When the first intermediate in the aqueous cleavage of the In-As bond of In(OH)2(H2O)-AsH2 (a cluster model of InAs) by HF (6 further explicit waters, etchant at 1 mol/L, a path on which the metal first binds the new group; at this point: with the bond whole and no new group other than water on the metal) is calculated with B3LYP-D4/C-PCM, the In–As(leaving group) distance is 2.773 Å. When the intermediate formed during In–As scission of In(OH)2(H2O)-AsH2 (InAs model cluster) by OH⁻ in water (1 further explicit water, etchant at 1 mol/L, hydrolysis; at this point: with the bond broken and no new group other than water on the metal) is calculated with B3LYP-D4/C-PCM, the In–As(leaving group) distance is 4.271 Å.